[r2SCAN] Fe4Ga4ReRu7 (P-43m, cubic): V/N = 13.2 Å^3/atom
[r2SCAN] Al5Ca2Sr2 (P63/mmc, hexagonal): V/N = 27.2 Å^3/atom